Computed values

compound  space group  system  functional  calculated band-gap energy [eV]
FeNi$_{5}$  No. 10  -  PBEsol+DMFT  0.00
In$_{5}$GaN$_{6}$  No. 21  -  PBE0  1.34
Y$_{3}$Au$_{2}$Ga  No. 123  ε_[100] = +0.75%, uniaxial  DFT (LDA)  0.00
ZnN6  P21/c  +2% biaxial strain in the (001) plane  HSE06+D3(BJ)  4.94
CdIn$_{2}$SiO$_{6}$  No. 148  -  evGW0@PBEsol  2.58
KAuICl  No. 160  -  GW (G0W0 from HSE06)  6.09
CsPbBr$_{3}$  No. 63  -  AM05  2.76
Sr7MgSi4  P-43m  -  LMBJ  0.70
RbMoSeO$_{6}$  No. 149  ε_[11-20] = +2%, uniaxial  DFT-HSE06  0.00
SnTiGe2Te2  P4mm  ε_[001] = -1.2%, uniaxial  DFT-HSE06  0.00
GaAl$_{5}$P$_{6}$  No. 115  under an applied pressure of 2 GPa  evGW@r2SCAN  2.47
MgCu$_{2}$SiSe$_{4}$  No. 31  ε_[010] = +1.2%, uniaxial  DFT-HSE06  2.10
Hf$_{2}$NbSe$_{2}$Te$_{4}$  No. 156  under uniaxial strain of +1.5% in the [11-20] direction, other dimensions fixed  rVV10  0.00
CuZnVO$_{4}$  No. 63  -  DFT-r2SCAN  1.37
Cu$_{2}$AlTlSe$_{4}$  No. 82  -  vdW-DF3-opt1  0.00
YCo$_{2}$BSi  No. 107  constrained to the ScCo$_{2}$BSi lattice  DFT-HSE06  0.00
Zr$_{2}$CoSi$_{2}$  No. 12  ε_[010] = +1.6%, uniaxial  DFT (LDA)  0.00
FeCo$_{2}$PdN  No. 123  strained +3.38% in shear between [110] and [001]  OFR2  0.00
RuCoAl  Cmcm  +0.8% biaxial strain in the (001) plane  DFT-PBEsol  0.00
Hf$_{2}$IrPtCu$_{2}$Al$_{2}$  No. 115  -  DFT-HSE06  0.00
PtNi$_{5}$  No. 187  (0001) biaxial strain, ε = -1.5%  DFT-HSE06  0.00
YScZnAg  No. 99  -  DFT-PBEsol  0.00
Sb$_{2}$AlAs$_{3}$  No. 164  -  DFT-PBEsol  0.00
Ca$_{4}$BiS$_{2}$I  No. 139  -  DFT-HSE06  1.80